First-principles data

| Crystal | Symmetry | System | Theory | Remark | Result |
|---|---|---|---|---|---|
| strontium nitride fluoride | Fd$\bar{3}$m | - | r2SCAN | - | direction-averaged optical dielectric constant 4.291; direction-averaged n(0) 2.071; signed birefringence (n$_ε$ − n$_ω$) 0.000 |
| Ta3N5 | Cmcm | - | PBEsol | - | direction-averaged optical dielectric constant 10.85; direction-averaged n(0) 3.294 |
| ThNa$_2$Sb$_2$ | P$\bar{3}$m1 | - | PBEsol | doubtful | direction-averaged optical dielectric constant 13.12; direction-averaged n(0) 3.622 |
| SnSi$_5$ | Imm2 | - | AK13 | - | direction-averaged optical dielectric constant 11.06; direction-averaged n(0) 3.325 |
| Sr3Ti2ZrO9 | P-3m1 | +1.2% biaxial strain in the (0001) plane | r2SCAN+D3(BJ)-ATM | - | direction-averaged optical dielectric constant 5.080; direction-averaged n(0) 2.254; signed birefringence (n$_ε$ − n$_ω$) -0.020 |
| Au$_2$AgLiNa$_2$C$_6$ | C2 | - | r2SCAN+D4 | - | direction-averaged optical dielectric constant 4.046; direction-averaged n(0) 2.011 |
| Lu$_4$S$_4$TeSe | C2/m | - | PBEsol | - | direction-averaged optical dielectric constant 7.379; direction-averaged n(0) 2.716 |
| CaSnO3 | R-3 | -2% biaxial strain in the (0001) plane | r2SCAN+D3(BJ)-ATM | - | direction-averaged optical dielectric constant 3.533; direction-averaged n(0) 1.880; signed birefringence (n$_ε$ − n$_ω$) -0.058 |